DFT results

| Crystal | Symmetry | Case | Functional | Remark | Result |
|---|---|---|---|---|---|
| Al₃AsSb₂ | P3m1 | -3% biaxial strain in the (11-20) plane | PBE | - | unit-cell parameter a 4.220 Å; c-axis lattice parameter 10.19 Å; mass density 4.116 g/cc; average nearest-neighbor distance ⟨d_NN⟩ 2.542 Å; shortest Sb–X distance (X in the first shell) 2.610 Å; d_max from Sb to its first coordination shell 2.640 Å |
| Ga₂InP₂Sb | P3m1 | - | LDA | without LO-TO splitting | maximum zone-center phonon frequency (no LO-TO splitting) 362 1/cm |
| Be₂Cd₃S₄Te | I-4m2 | - | WC | doubtful: it includes the strain energy of another functional's geometry | enthalpy of formation -0.62 eV atom⁻¹ |
| Mn4O3S3 | R32 | +1.5% biaxial strain in the (0001) plane | PBE | - | unit-cell parameter a 5.578 Å; c-axis lattice parameter 14.98 Å; mass density 4.490 g/cc; average nearest-neighbor distance ⟨d_NN⟩ 2.114 Å; shortest Mn–X distance (X in the first shell) 2.023 Å; d_max from Mn to its first coordination shell 2.251 Å |